Simulation summary

Compound, System, Functional, Remark, "Infrared intensity (per cell, field normal to the surface) [km/mol]"
OH-terminated α-cristobalite SiO2(101) with 4.9 single Si-OH groups per nm², "band of the Si-O stretch of OH bonded to Si (mixed with the motion of the slab's own bonds; the higher in wavenumber of 2 such; 2 modes per cell) at the reacting site after the step O-H* + HfCl4 → O-HfCl3* + HCl, supercell cross-section 1.6 nm²", rev-vdW-DF2, not checked against measurements; the product may have lower forms, 2.8